Within DFT (PBEsol), MgCd$_{2}$Zn$_{2}$O$_{5}$ (magnesium cadmium zinc oxide) (space group No. 5) is found to have a V/N of 13.5 A^3/atom.